wurtzite ZnO [P63mc], Li on Zn's site next to interstitial Li, charge 0, Cs symmetry by HSE06 at r2SCAN's lattice (remark: the structure may be metastable in r2SCAN) -> 2nd-shortest Li-O bond distance at the defect site 1.811 Å, defect bond length d_Li-O (shortest) 1.792 Å